DFT results

Cl/β-Si₃N₄(0001) (reconstructed, no other adsorbates, Cl coverage 4.0 nm⁻²), reaction Cl(g) → Cl(surface), lateral cell area of 1.50 nm² | rev-vdW-DF2//r2SCAN+rVV10 (remark: not checked against measurements; a rebuilt layer, which a real surface needn't reach; its edge-sharing tetrahedra may be unusually reactive) | mean reaction energy between zero coverage and this coverage -3.71 eV
H-terminated Ge(100)-(2×1), one H per dimer atom, after substituting F for 3.1 H per nm², reaction H(surface) + HF(g) → F(surface) + H2(g), lateral cell area of 1.28 nm² | rev-vdW-DF2//r2SCAN+rVV10 (remark: r2SCAN+rVV10 missed its lab check on metals) | mean reaction energy between zero coverage and this coverage -0.37 eV | avg. reaction energy, initial coverage 1.6 nm⁻², final coverage as stated -0.35 eV
Ag(111) + 13.9 N/nm² (adsorbed on the bare surface), reaction NH3(g) → N(surface) + 3/2 H2(g), lateral cell area of 0.86 nm² | RPBE//r2SCAN+rVV10 (remark: r2SCAN+rVV10 missed its lab check; a rebuilt layer, which a real surface needn't reach; the slab may be too thin) | mean reaction energy between zero coverage and this coverage 3.91 eV
hexagonal La₂O₃(0001) + 0.8 HBr/nm² (adsorbed on the bare surface), reaction HBr(g) → HBr(surface, split or whole), lateral cell area of 1.20 nm² | RPBE//r2SCAN+rVV10 (remark: not checked against measurements) | mean reaction energy between zero coverage and this coverage -1.22 eV
GaN (0001) face bearing NH₃ on one in four first-layer Ga atoms and NH₂ on all the others, once it has adsorbed 1.0 HCl/nm², reaction HCl(g) → HCl(surface, split or whole), lateral cell area of 1.05 nm² | rev-vdW-DF2//r2SCAN+rVV10 (remark: not checked against measurements; a rebuilt layer, which a real surface needn't reach; the polar slab has an unscreened field) | mean reaction energy between zero coverage and this coverage -1.31 eV
SrO-terminated tetragonal SrTiO₃(001), initially clean, with 7.4 HBr nm⁻² adsorbed, reaction HBr(g) → HBr(surface, split or whole), lateral cell area of 1.21 nm² | HSE06//r2SCAN+rVV10 (remark: not checked against measurements; a rebuilt layer, which a real surface needn't reach) | mean reaction energy between zero coverage and this coverage -1.89 eV | avg. reaction energy, initial coverage 5.0 nm⁻², final coverage as stated -1.45 eV
Ir(100) + 0.9 S/nm² (adsorbed on the bare surface), reaction H2S(g) → S(surface) + H2(g), lateral cell area of 1.18 nm² | rev-vdW-DF2//r2SCAN+rVV10 (remark: r2SCAN+rVV10 missed its lab check) | mean reaction energy between zero coverage and this coverage -2.77 eV
initially bare InP(110), after adsorbing 4.1 N per nm², reaction NH3(g) → N(surface) + 3/2 H2(g), 1.47 nm² cell | rev-vdW-DF2//r2SCAN+rVV10 (remark: r2SCAN+rVV10 missed its lab check on metals; a rebuilt layer, which a real surface needn't reach) | mean reaction energy between zero coverage and this coverage 0.95 eV
Ru(101̄0) + 8.7 S/nm² (adsorbed on the bare surface), reaction H2S(g) → S(surface) + H2(g), lateral cell area of 0.92 nm² | RPBE//r2SCAN+rVV10 (remark: r2SCAN+rVV10 missed its lab check; r2SCAN+rVV10's magnetism here may be an artefact) | mean reaction energy between zero coverage and this coverage -1.92 eV
ZrN (100) surface, bare before adsorption, with 4.8 × 10¹⁴ O atoms/cm² adsorbed, reaction O(g) → O(surface), lateral cell area of 0.84 nm² | rev-vdW-DF2//r2SCAN+rVV10 (remark: not checked against measurements; a rebuilt layer, which a real surface needn't reach) | mean reaction energy between zero coverage and this coverage -7.00 eV
Si(111), with one F on each top Si atom, after adsorbing 3.5 F per nm², reaction HF(g) → F(surface) + 1/2 H2(g), 1.15 nm² cell | r2SCAN+rVV10 (remark: this method missed its lab check on metals; a rebuilt layer, which a real surface needn't reach) | mean reaction energy between zero coverage and this coverage -1.01 eV
originally bare a-Al₂O₃ slab with 7.2 S atoms/nm² substituted on O sites, reaction O(surface) + H2S(g) → S(surface) + H2O(g), lateral cell area of 1.11 nm² | rev-vdW-DF2//r2SCAN+rVV10 (remark: not checked against measurements; a rebuilt layer, which a real surface needn't reach; one patch of a glass that a learned potential made) | mean reaction energy between zero coverage and this coverage 0.61 eV | avg. reaction energy, initial coverage 5.4 nm⁻², final coverage as stated 0.84 eV
initially bare GaAs(110), after adsorbing 8.9 Br per nm², reaction Br(g) → Br(surface), 1.35 nm² cell | rev-vdW-DF2//r2SCAN+rVV10 (remark: r2SCAN+rVV10 missed its lab check on metals; a rebuilt layer, which a real surface needn't reach) | mean reaction energy between zero coverage and this coverage -2.63 eV